First-principles data

formula & space group & case & theory & result \\
\hline
Al2PSb & P3m1 & (11-20) surface, 18.4 Å film & DFT-LDA & electron affinity 4.1 eV \\
HfO2 & P42/nmc & Nb substituting for Hf, under -2% of biaxial strain in the (001) plane, 1 in 8 & DFT (PBE) & net spin moment of the cell 0.999 μB; largest spin moment on one atom 0.751 μB \\
Mo2Re & Fmmm & (001) surface, 19.9 Å film & DFT (PBEsol) & mean distance to the nearest neighbour 2.658 Å; distance between the film's outermost nuclei 17.48 Å; shortest distance between two atoms 2.614 Å \\
AgIn & C2/m & (100) surface, 14.3 Å film & DFT (PBEsol) & calculated band gap 0.0 eV \\